Computed values

According to DFT-r2SCAN, Heusler LiIrGa<sub>2</sub> has an interband ε2 (3 eV) of 10 and an interband ε2 (5 eV) of 5.9.
At the DFT-r2SCAN level, Pt5Cu2Si [Pbam] shows an interband ε2 (3 eV) of 12 and an interband ε2 (5 eV) of 6.7.
At the DFT-r2SCAN level, monoclinic S7 Tb5 [C2/m] shows an interband ε2 (3 eV) of 0.52 and an interband ε2 (5 eV) of 7.8.
At the DFT-r2SCAN level, tetragonal Hf3 In2 Zn1 [P4/mmm] shows an interband ε2 (0.5 eV) of 73, an interband ε2 (0.75 eV) of 51, an interband ε2 (1 eV) of 33, an interband ε2 (1.25 eV) of 21, an interband ε2 (1.5 eV) of 20 and an interband ε2 (2 eV) of 16.
At the DFT-r2SCAN level, monoclinic Ag2 Ca3 Ga4 [C2/m] shows an interband ε2 (3 eV) of 7.1 and an interband ε2 (5 eV) of 5.9.
According to DFT-r2SCAN, Ru3PtAl4 [Pmmm] has an interband ε2 (3 eV) of 12 and an interband ε2 (5 eV) of 6.5.
According to DFT-r2SCAN, orthorhombic As1 Ho1 Pd1 [Pnma] has an interband ε2 (0.5 eV) of 7.5, an interband ε2 (0.75 eV) of 6.1, an interband ε2 (1 eV) of 13, an interband ε2 (1.25 eV) of 12, an interband ε2 (1.5 eV) of 13 and an interband ε2 (2 eV) of 18.
According to DFT-r2SCAN, orthorhombic Ba1 Ga1 Ge1 In2 [Imm2] has an interband ε2 (3 eV) of 15 and an interband ε2 (5 eV) of 5.0.